Simulation summary

At the DFT (r2SCAN) level, an O atom (bonded to 1 In, 1 Ga and 1 Zn; 2.77 Å from the defect) at interstitial H (charge -1; as H on metal; nearest metals Zn at 1.6 Å, In at 1.8 Å, Ga at 2.5 Å, Zn at 3.0 Å and In at 3.2 Å) in amorphous InGaZnO4 (cooled at 270 K/ps) (remark: such values missed their lab check; a learned potential made the glass; usually not the lowest form at this charge) shows an oxygen-17 quadrupolar coupling C_Q of -4.97 MHz and a quadrupolar asymmetry parameter η_Q of 0.71.